DFT-PBEsol run on CoZnO2 in P-4m2 finished: heat of formation = -1.00 eV atom⁻¹
WC run on trigonal SnPtSe4 in P-3m1 (remark: doubtful: it includes the strain energy of another functional's geometry) finished: heat of formation = -0.34 eV atom⁻¹
DFT-PBEsol run on Ba2TiSnO6 in P4/mmm finished: heat of formation = -2.76 eV atom⁻¹
SevenNet-l3i5 (machine-learned potential) run on orthorhombic LiAlSn2O6 in Pmm2 finished: heat of formation = -1.74 eV atom⁻¹
DFT (LDA) run on tetragonal SrCa6Ge in P4/mmm finished: heat of formation = -0.16 eV atom⁻¹
DFT (LDA) run on rhombohedral Ge3C in R3m finished: heat of formation = 0.57 eV atom⁻¹
PBE+D3(BJ) run on rhombohedral Al3Ga2P4As in R3m (remark: doubtful: it includes the strain energy of another functional's geometry) finished: heat of formation = -0.48 eV atom⁻¹
PBE+D3(BJ) run on monoclinic LiAgCSe3 in Cc (remark: doubtful: it includes the strain energy of another functional's geometry) finished: heat of formation = 0.00 eV atom⁻¹
PBE+U run on double perovskite Ca2NiOsO6 finished: heat of formation = -2.27 eV atom⁻¹
MACE-MPA-0 (machine-learned potential) run on cubic SnSi7 in P-43m finished: heat of formation = 0.08 eV atom⁻¹
PET-OMat-S (machine-learned potential) run on rhombohedral SnCdTe2 in R-3m finished: heat of formation = -0.30 eV atom⁻¹
SCAN run on rhombohedral Si5C4Ge in R3m (remark: doubtful: it includes the strain energy of another functional's geometry) finished: heat of formation = -0.03 eV atom⁻¹
DFT (LDA) run on rhombohedral Hg2TeS in R-3m finished: heat of formation = -0.22 eV atom⁻¹
DFT-PBEsol run on ScYO3 in P3m1 finished: heat of formation = -3.58 eV atom⁻¹
DFT-PBEsol run on Cs2CuAsI6 in Fm-3m finished: heat of formation = -1.03 eV atom⁻¹
DFT-PBEsol run on trigonal GeSi3O8 in P321, 12% unlike-species pairs, P321 ordering finished: heat of formation = -2.58 eV atom⁻¹